Task: estimate the Meep, on r2SCAN result for Li4CaZn2 (R-3m).
Answer: polarization extinction ratio (PER) of the wire grid at 193 nm -2.6 dB and transmittance of the wire-grid polariser at a wavelength of 193 nm 13 %

Task: estimate the Meep, on r2SCAN+U with the gap of HSE06 result for black dioptase (CuSiO3).
Answer: polarization extinction ratio (PER) of the wire grid at 193 nm 4.6 dB and transmittance of the wire-grid polariser at a wavelength of 193 nm 62 %

Q: What does Meep, on r2SCAN give for Y6GaSi2 (P-62m)?
A: The polarization extinction ratio (PER) of the wire grid at 193 nm is 18.3 dB and the transmittance of the wire-grid polariser at a wavelength of 193 nm is 28 %.

Task: estimate the Meep, on r2SCAN+U with the gap of HSE06 result for CoAgPO4 (P-1).
Answer: polarization extinction ratio (PER) of the wire grid at 193 nm 9.9 dB and transmittance of the wire-grid polariser at a wavelength of 193 nm 56 %

Q: What does Meep, on r2SCAN give for Ga9Dy3Li2 (Immm)?
A: The polarization extinction ratio (PER) of the wire grid at 193 nm is 11.5 dB and the transmittance of the wire-grid polariser at a wavelength of 193 nm is 29 %.

Q: What does Meep, on r2SCAN+rVV10 give for tsumoite (BiTe)?
A: The polarization extinction ratio (PER) of the wire grid at 193 nm is 10.2 dB and the transmittance of the wire-grid polariser at a wavelength of 193 nm is 24 %.

Task: estimate the Meep, on r2SCAN result for Sc5O5N (C2/m).
Answer: polarization extinction ratio (PER) of the wire grid at 193 nm 24.6 dB and transmittance of the wire-grid polariser at a wavelength of 193 nm 27 %

Task: estimate the Meep, on r2SCAN result for Fe3Mn (Pm-3n).
Answer: polarization extinction ratio (PER) of the wire grid at 193 nm 11.9 dB and transmittance of the wire-grid polariser at a wavelength of 193 nm 27 %

Task: estimate the Meep, on r2SCAN+rVV10 with the gap of HSE06 result for tetradymite Bi2Te2S.
Answer: polarization extinction ratio (PER) of the wire grid at 193 nm 2.1 dB and transmittance of the wire-grid polariser at a wavelength of 193 nm 16 %

Q: What does Meep, on r2SCAN with the gap of HSE06 give for HfSrNaSbO6 (F-43m)?
A: The polarization extinction ratio (PER) of the wire grid at 193 nm is 1.9 dB and the transmittance of the wire-grid polariser at a wavelength of 193 nm is 85 %.

Task: estimate the Meep, on r2SCAN+U with the gap of HSE06 result for NiZnAs2O7 (P2_1/c).
Answer: polarization extinction ratio (PER) of the wire grid at 193 nm 11.3 dB and transmittance of the wire-grid polariser at a wavelength of 193 nm 52 %

Task: estimate the Meep, on r2SCAN result for Bi4SeS2 (R-3m) (gap: HSE06, wavelength: 193, period: 100, width: 30, height: 150).
Answer: polarization extinction ratio (PER) of the wire grid at 193 nm 4.9 dB and transmittance of the wire-grid polariser at a wavelength of 193 nm 20 %